| formula | space group | theory | minimum optical phonon frequency ω<sub>min</sub> at the Γ point (imaginary modes negative) [1/cm] |
|---|---|---|---|
| V3CuN | Pm-3m | PET-OMat-S (machine-learned potential) | 165.3 |
| Cu<sub>3</sub>SbS<sub>4</sub> | P-43m, #215 | r2SCAN | 74.98 |